Crystal; Space group; Case; Method; Remark; Result
InYN2; #141; (001) facet, 7.0 Å film; DFT-PBEsol; -; "average nearest-neighbor distance 2.290 angstrom; distance between the top and bottom atomic planes of the slab 4.727 angstrom; smallest interatomic separation 2.251 angstrom"
VLaN2F2; #74; (110) facet, 10.7 Å film; DFT-PBEsol; -; "average nearest-neighbor distance 1.873 angstrom; distance between the top and bottom atomic planes of the slab 10.18 angstrom; smallest interatomic separation 1.637 angstrom"
In3P2As; P3m1; (11-20) surface, 6.4 Å film; DFT-r2SCAN; -; "average nearest-neighbor distance 2.552 angstrom; distance between the top and bottom atomic planes of the slab 4.850 angstrom; smallest interatomic separation 2.516 angstrom"
NiRu; #166; (10-10) facet, 3.8 Å film; DFT-PBE; -; "average nearest-neighbor distance 2.475 angstrom; distance between the top and bottom atomic planes of the slab 3.035 angstrom; smallest interatomic separation 2.446 angstrom"
rock-salt aluminum arsenide; -; (001) facet, 5.2 Å film; DFT-r2SCAN; -; "average nearest-neighbor distance 2.513 angstrom; distance between the top and bottom atomic planes of the slab 3.114 angstrom; smallest interatomic separation 2.513 angstrom"
LaGdO3; #156; (11-20) facet, 5.7 Å film; DFT-PBEsol; -; "average nearest-neighbor distance 2.202 angstrom; distance between the top and bottom atomic planes of the slab 4.298 angstrom; smallest interatomic separation 2.097 angstrom"
CdGeSe2; R3m; sheet, 1 layer; rev-vdW-DF2; -; "average nearest-neighbor distance 2.606 angstrom; thickness between the outermost atoms 4.855 angstrom; lattice parameter a 4.134 angstrom"
Au3CuSn4; C2/m; (100) surface, 10.8 Å film; DFT-PBEsol; -; "average nearest-neighbor distance 2.645 angstrom; distance between the top and bottom atomic planes of the slab 10.23 angstrom; smallest interatomic separation 2.572 angstrom"
TiGeSi; #15; (001) facet, 10.9 Å film; DFT-PBE; -; "average nearest-neighbor distance 2.567 angstrom; distance between the top and bottom atomic planes of the slab 9.152 angstrom; smallest interatomic separation 2.477 angstrom"
ordered Ta0.5Nb0.5N; #25; (010) facet, 4.4 Å film; DFT-r2SCAN; -; "average nearest-neighbor distance 2.110 angstrom; distance between the top and bottom atomic planes of the slab 2.806 angstrom; smallest interatomic separation 2.055 angstrom"
α-sodium disulfide; -; (10-10) facet, 11.1 Å film; DFT-PBE; -; "average nearest-neighbor distance 2.474 angstrom; distance between the top and bottom atomic planes of the slab 8.840 angstrom; smallest interatomic separation 2.142 angstrom"
Bi3SbS3Te3; #8; (010) facet, 4.2 Å film; DFT-PBEsol; -; "average nearest-neighbor distance 2.602 angstrom; smallest interatomic separation 2.424 angstrom"
Cu3Co; #166; (11-20) facet, 6.2 Å film; DFT-PBEsol; -; "average nearest-neighbor distance 2.405 angstrom; distance between the top and bottom atomic planes of the slab 4.927 angstrom; smallest interatomic separation 2.254 angstrom"
rubidium carbonate (Rb2CO3); #193; (10-11) facet, 6.1 Å film; DFT-r2SCAN; -; "average nearest-neighbor distance 1.774 angstrom; distance between the top and bottom atomic planes of the slab 6.654 angstrom; smallest interatomic separation 1.285 angstrom"
epsilon-Ti2N; P42/mnm; (100) surface, 12.4 Å film; DFT-PBE; -; "average nearest-neighbor distance 2.058 angstrom; distance between the top and bottom atomic planes of the slab 11.38 angstrom; smallest interatomic separation 1.978 angstrom"
cadmium antimonide (CdSb); #61; (100) facet, 12.8 Å film; DFT (LDA); -; "average nearest-neighbor distance 2.761 angstrom; distance between the top and bottom atomic planes of the slab 12.03 angstrom; smallest interatomic separation 2.724 angstrom"
GaSrSiH; #156; -; DFT-r2SCAN; doubtful; "average nearest-neighbor distance 2.101 angstrom; smallest interatomic separation 1.744 angstrom"
NbMo5; Cmmm; (010) surface, 6.7 Å film; DFT-PBEsol; -; "average nearest-neighbor distance 2.668 angstrom; distance between the top and bottom atomic planes of the slab 4.644 angstrom; smallest interatomic separation 2.630 angstrom"
GaBNP; #160; (11-20) facet, 9.6 Å film; DFT-PBE; -; "average nearest-neighbor distance 1.733 angstrom; distance between the top and bottom atomic planes of the slab 8.489 angstrom; smallest interatomic separation 1.419 angstrom"
face-centered cubic copper; -; (110) facet, 7.5 Å film; DFT (LDA); -; "average nearest-neighbor distance 2.427 angstrom; distance between the top and bottom atomic planes of the slab 6.060 angstrom; smallest interatomic separation 2.426 angstrom"
AlGa2P3; #119; (100) facet, 3.9 Å film; DFT-PBEsol; -; "average nearest-neighbor distance 2.285 angstrom; distance between the top and bottom atomic planes of the slab 3.410 angstrom; smallest interatomic separation 2.277 angstrom"
Pd5PtGe3; Amm2; (010) surface, 5.8 Å film; DFT-PBEsol; -; "average nearest-neighbor distance 2.471 angstrom; distance between the top and bottom atomic planes of the slab 4.190 angstrom; smallest interatomic separation 2.453 angstrom"
Ag2Mg; #63; (001) facet, 11.9 Å film; DFT-PBEsol; -; "average nearest-neighbor distance 2.828 angstrom; distance between the top and bottom atomic planes of the slab 9.817 angstrom; smallest interatomic separation 2.813 angstrom"
TaMoN2; P3m1; (11-20) surface, 7.7 Å film; DFT-PBEsol; -; "average nearest-neighbor distance 1.987 angstrom; distance between the top and bottom atomic planes of the slab 6.752 angstrom; smallest interatomic separation 1.930 angstrom"
HfSeTe; #156; nanosheet, 5 layers; PBE+D3(BJ); -; "average nearest-neighbor distance 2.737 angstrom; thickness between the outermost atoms 28.93 angstrom; mean interlayer distance 6.387 angstrom"
NiCoSi4; #59; (100) facet, 7.5 Å film; DFT-PBEsol; -; "average nearest-neighbor distance 2.298 angstrom; distance between the top and bottom atomic planes of the slab 5.769 angstrom; smallest interatomic separation 2.274 angstrom"
BN; F-43m; (110) surface, 3.8 Å film; DFT-PBE; -; "average nearest-neighbor distance 1.488 angstrom; distance between the top and bottom atomic planes of the slab 2.625 angstrom; smallest interatomic separation 1.457 angstrom"
ZrTiSi4; P21/m; (010) surface, 3.6 Å film; DFT-PBE; -; "average nearest-neighbor distance 2.453 angstrom; distance between the top and bottom atomic planes of the slab 2.235 angstrom; smallest interatomic separation 2.368 angstrom"
MoWTaP3; #38; (010) facet, 9.7 Å film; DFT-PBEsol; -; "average nearest-neighbor distance 2.436 angstrom; distance between the top and bottom atomic planes of the slab 8.601 angstrom; smallest interatomic separation 2.377 angstrom"
Mo2CSi; Pmn21; (100) surface, 4.5 Å film; DFT-r2SCAN; -; "average nearest-neighbor distance 2.121 angstrom; distance between the top and bottom atomic planes of the slab 3.284 angstrom; smallest interatomic separation 1.926 angstrom"
Te; -; (10-11) film, about 15 Å thick, with S for the outermost Te; DFT-PBEsol; -; "average nearest-neighbor distance 2.710 angstrom; thickness between the outermost atoms 14.89 angstrom; nearest-neighbour separation between a substitutional atom and the host film 2.250 angstrom"
TiTaC2; R-3m; (10-10) surface, 5.4 Å film; DFT-PBEsol; -; "average nearest-neighbor distance 2.012 angstrom; distance between the top and bottom atomic planes of the slab 4.209 angstrom; smallest interatomic separation 1.999 angstrom"